Q: What does r2SCAN meta-GGA give for tetragonal ZnNiMg2Ba [P4/mmm]?
A: The states at the Fermi level per eV per atom of its element (Ba 5d) is 1.20, the states at the Fermi level per eV per atom of its element (Ni 3d) is 0.35 and the states at the Fermi level per eV per atom of its element (Zn 3d) is 0.005.

Q: What does r2SCAN meta-GGA give for monoclinic AuScSb2 [Cm]?
A: The states at the Fermi level per eV per atom of its element (Sc 3d) is 0.40, the states at the Fermi level per eV per atom of its element (Au 5d) is 0.094, the states at the Fermi level per eV per atom of its element (Sb 5s) is 0.014 and the states at the Fermi level per eV per atom of its element (Sb 5p) is 0.35.

Q: What does r2SCAN meta-GGA give for trigonal In2Zn2Ba3Ge4 [P-3m1]?
A: The states at the Fermi level per eV per atom of its element (Ba 5d) is 0.13, the states at the Fermi level per eV per atom of its element (Zn 3d) is 0.002, the states at the Fermi level per eV per atom of its element (In 5s) is 0.024, the states at the Fermi level per eV per atom of its element (In 5p) is 0.013, the states at the Fermi level per eV per atom of its element (Ge 4s) is 0.004 and the states at the Fermi level per eV per atom of its element (Ge 4p) is 0.058.

Task: estimate the r2SCAN meta-GGA result for monoclinic AgPdCa2 [P2_1/m].
Answer: states at the Fermi level per eV per atom of its element (Ca 3d) 0.33, states at the Fermi level per eV per atom of its element (Pd 4d) 0.085 and states at the Fermi level per eV per atom of its element (Ag 4d) 0.022

Q: What does r2SCAN meta-GGA give for orthorhombic Sn6Rh6Ca [Immm]?
A: The states at the Fermi level per eV per atom of its element (Ca 3d) is 0.16, the states at the Fermi level per eV per atom of its element (Rh 4d) is 0.30, the states at the Fermi level per eV per atom of its element (Sn 5s) is 0.019 and the states at the Fermi level per eV per atom of its element (Sn 5p) is 0.23.

Q: What does r2SCAN meta-GGA give for orthorhombic Al3FeV12 [Pmmm]?
A: The states at the Fermi level per eV per atom of its element (V 3d) is 1.20, the states at the Fermi level per eV per atom of its element (Fe 3d) is 0.42 and the states at the Fermi level per eV per atom of its element (Al 3p) is 0.20.

Q: What does r2SCAN meta-GGA give for HfTi2Ni3PdAs4 [Pm]?
A: The states at the Fermi level per eV per atom of its element (Hf 5d) is 0.20, the states at the Fermi level per eV per atom of its element (Ti 3d) is 0.39, the states at the Fermi level per eV per atom of its element (Ni 3d) is 0.17, the states at the Fermi level per eV per atom of its element (Pd 4d) is 0.071, the states at the Fermi level per eV per atom of its element (As 4s) is 0.004 and the states at the Fermi level per eV per atom of its element (As 4p) is 0.063.

Q: What does r2SCAN meta-GGA give for cubic MoW2Nb [F-43m]?
A: The states at the Fermi level per eV per atom of its element (Nb 4d) is 0.26, the states at the Fermi level per eV per atom of its element (W 5d) is 0.36 and the states at the Fermi level per eV per atom of its element (Mo 4d) is 0.46.

Task: estimate the r2SCAN meta-GGA result for hexagonal AlAuHf4C2 [P-6m2].
Answer: states at the Fermi level per eV per atom of its element (Hf 5d) 0.81, states at the Fermi level per eV per atom of its element (Au 5d) 0.13, states at the Fermi level per eV per atom of its element (Al 3p) 0.23 and states at the Fermi level per eV per atom of its element (C 2p) 0.14

Task: estimate the r2SCAN meta-GGA result for tetragonal Ag4SbS5 [I4/m].
Answer: states at the Fermi level per eV per atom of its element (Ag 4d) 0.23, states at the Fermi level per eV per atom of its element (Sb 5s) 0.28, states at the Fermi level per eV per atom of its element (Sb 5p) 0.11 and states at the Fermi level per eV per atom of its element (S 3p) 0.60

Task: estimate the r2SCAN meta-GGA result for Rh5In3 [Cmmm].
Answer: states at the Fermi level per eV per atom of its element (Rh 4d) 0.90, states at the Fermi level per eV per atom of its element (In 5s) 0.046 and states at the Fermi level per eV per atom of its element (In 5p) 0.14

Task: estimate the r2SCAN meta-GGA result for orthorhombic IrErGe2 [Immm].
Answer: states at the Fermi level per eV per atom of its element (Er 5d) 0.37, states at the Fermi level per eV per atom of its element (Ir 5d) 0.30, states at the Fermi level per eV per atom of its element (Ge 4s) 0.021 and states at the Fermi level per eV per atom of its element (Ge 4p) 0.18

Task: estimate the r2SCAN meta-GGA result for rhombohedral SnZn12Au6 [R-3m].
Answer: states at the Fermi level per eV per atom of its element (Au 5d) 0.042, states at the Fermi level per eV per atom of its element (Zn 3d) 0.006, states at the Fermi level per eV per atom of its element (Sn 5s) 0.013 and states at the Fermi level per eV per atom of its element (Sn 5p) 0.69

Task: estimate the r2SCAN meta-GGA result for V5Al2C3 [R-3m].
Answer: states at the Fermi level per eV per atom of its element (V 3d) 0.92, states at the Fermi level per eV per atom of its element (Al 3p) 0.069 and states at the Fermi level per eV per atom of its element (C 2p) 0.054

Q: What does r2SCAN meta-GGA give for monoclinic ZrHfSi2 [P2_1/m]?
A: The states at the Fermi level per eV per atom of its element (Hf 5d) is 0.32, the states at the Fermi level per eV per atom of its element (Zr 4d) is 0.33 and the states at the Fermi level per eV per atom of its element (Si 3p) is 0.059.

Q: What does r2SCAN meta-GGA give for monoclinic Re4Si7 [Cm]?
A: The states at the Fermi level per eV per atom of its element (Re 5d) is 0.034 and the states at the Fermi level per eV per atom of its element (Si 3p) is 0.005.

Q: What does r2SCAN meta-GGA give for tetragonal Ag3IrSc4 [P4/mmm]?
A: The states at the Fermi level per eV per atom of its element (Sc 3d) is 0.82, the states at the Fermi level per eV per atom of its element (Ir 5d) is 0.66 and the states at the Fermi level per eV per atom of its element (Ag 4d) is 0.077.

Q: What does r2SCAN meta-GGA give for tetragonal Pd15Hf4Mg [P4/mmm]?
A: The states at the Fermi level per eV per atom of its element (Hf 5d) is 0.25 and the states at the Fermi level per eV per atom of its element (Pd 4d) is 0.10.

Q: What does r2SCAN meta-GGA give for cubic Pd6BiO8 [Fm-3m]?
A: The states at the Fermi level per eV per atom of its element (Bi 6s) is 0.46, the states at the Fermi level per eV per atom of its element (Bi 6p) is 0.008, the states at the Fermi level per eV per atom of its element (Pd 4d) is 0.27 and the states at the Fermi level per eV per atom of its element (O 2p) is 0.34.

Q: What does r2SCAN+rVV10 give for monoclinic In2Ba2Sb3 [C2/m]?
A: The states at the Fermi level per eV per atom of its element (Ba 5d) is 0.11, the states at the Fermi level per eV per atom of its element (In 5s) is 0.11, the states at the Fermi level per eV per atom of its element (In 5p) is 0.076, the states at the Fermi level per eV per atom of its element (Sb 5s) is 0.017 and the states at the Fermi level per eV per atom of its element (Sb 5p) is 0.17.

Task: estimate the r2SCAN meta-GGA result for tetragonal Au2CaSi2 [P4/nmm].
Answer: states at the Fermi level per eV per atom of its element (Ca 3d) 0.24, states at the Fermi level per eV per atom of its element (Au 5d) 0.12 and states at the Fermi level per eV per atom of its element (Si 3p) 0.40

Q: What does r2SCAN meta-GGA give for Sc6SbAs2S3 [C2/m]?
A: The states at the Fermi level per eV per atom of its element (Sc 3d) is 0.64, the states at the Fermi level per eV per atom of its element (Sb 5s) is 0.004, the states at the Fermi level per eV per atom of its element (Sb 5p) is 0.13, the states at the Fermi level per eV per atom of its element (As 4s) is 0.003, the states at the Fermi level per eV per atom of its element (As 4p) is 0.066 and the states at the Fermi level per eV per atom of its element (S 3p) is 0.051.

Task: estimate the r2SCAN meta-GGA result for tetragonal GaIn4Zn3Sr2 [P-4m2].
Answer: states at the Fermi level per eV per atom of its element (Sr 4d) 0.34, states at the Fermi level per eV per atom of its element (Zn 3d) 0.009, states at the Fermi level per eV per atom of its element (In 5s) 0.041, states at the Fermi level per eV per atom of its element (In 5p) 0.41, states at the Fermi level per eV per atom of its element (Ga 4s) 0.056 and states at the Fermi level per eV per atom of its element (Ga 4p) 0.22

Task: estimate the r2SCAN meta-GGA result for orthorhombic Cr3V13 [Amm2].
Answer: states at the Fermi level per eV per atom of its element (V 3d) 1.02 and states at the Fermi level per eV per atom of its element (Cr 3d) 0.71

Task: estimate the r2SCAN meta-GGA result for orthorhombic CoZr2Ge [Pmn2_1].
Answer: states at the Fermi level per eV per atom of its element (Zr 4d) 1.07, states at the Fermi level per eV per atom of its element (Co 3d) 0.65, states at the Fermi level per eV per atom of its element (Ge 4s) 0.017 and states at the Fermi level per eV per atom of its element (Ge 4p) 0.21

Q: What does r2SCAN meta-GGA give for SrMgPt2Sn [I-4m2]?
A: The states at the Fermi level per eV per atom of its element (Sr 4d) is 0.37, the states at the Fermi level per eV per atom of its element (Pt 5d) is 0.28, the states at the Fermi level per eV per atom of its element (Sn 5s) is 0.062 and the states at the Fermi level per eV per atom of its element (Sn 5p) is 0.64.

Q: What does r2SCAN meta-GGA give for monoclinic Ag6Pd2Mg [C2/m]?
A: The states at the Fermi level per eV per atom of its element (Pd 4d) is 0.20 and the states at the Fermi level per eV per atom of its element (Ag 4d) is 0.038.

Q: What does r2SCAN meta-GGA give for LaRhSn [C2/m]?
A: The states at the Fermi level per eV per atom of its element (La 5d) is 0.33, the states at the Fermi level per eV per atom of its element (La 4f) is 0.046, the states at the Fermi level per eV per atom of its element (Rh 4d) is 0.22, the states at the Fermi level per eV per atom of its element (Sn 5s) is 0.027 and the states at the Fermi level per eV per atom of its element (Sn 5p) is 0.21.

Q: What does r2SCAN meta-GGA give for Zr3MnAl3Ge2 [P-62m]?
A: The states at the Fermi level per eV per atom of its element (Zr 4d) is 0.67, the states at the Fermi level per eV per atom of its element (Mn 3d) is 0.81, the states at the Fermi level per eV per atom of its element (Al 3p) is 0.11, the states at the Fermi level per eV per atom of its element (Ge 4s) is 0.005 and the states at the Fermi level per eV per atom of its element (Ge 4p) is 0.063.

Task: estimate the r2SCAN meta-GGA result for orthorhombic Zn2CuLa3 [Cmmm].
Answer: states at the Fermi level per eV per atom of its element (La 5d) 1.33, states at the Fermi level per eV per atom of its element (La 4f) 0.11, states at the Fermi level per eV per atom of its element (Cu 3d) 0.18 and states at the Fermi level per eV per atom of its element (Zn 3d) 0.020

Q: What does r2SCAN meta-GGA give for tetragonal Al4Ga3Sr2Si [P-4m2]?
A: The states at the Fermi level per eV per atom of its element (Sr 4d) is 0.14, the states at the Fermi level per eV per atom of its element (Ga 4s) is 0.035, the states at the Fermi level per eV per atom of its element (Ga 4p) is 0.21, the states at the Fermi level per eV per atom of its element (Al 3p) is 0.12 and the states at the Fermi level per eV per atom of its element (Si 3p) is 0.21.

Q: What does r2SCAN+rVV10 give for tetragonal BiBa2Sb2 [P4/mbm]?
A: The states at the Fermi level per eV per atom of its element (Ba 5d) is 0.37, the states at the Fermi level per eV per atom of its element (Bi 6s) is 0.038, the states at the Fermi level per eV per atom of its element (Bi 6p) is 0.89, the states at the Fermi level per eV per atom of its element (Sb 5s) is 0.072 and the states at the Fermi level per eV per atom of its element (Sb 5p) is 0.50.